Computed values

cyclo[C(C(CH)(CH3))CHCHC(CH3)(O)CHCH]* + O* → cyclo[C(C(CH)(CH3))CCHC(CH3)(O)CHCH]* + OH* on Ru(10-11) by harmonic transition-state theory on optB88-vdW//rev-vdW-DF2 (remark: the same calculation in rev-vdW-DF2 missed its lab check on barriers) -> log10 of the forward rate constant in s⁻¹ (200 °C, per site at unit coverages) -2.9, log10 of the forward rate constant in s⁻¹ (300 °C, per site at unit coverages) -0.1, log10 of the forward rate constant in s⁻¹ (400 °C, per site at unit coverages) 1.9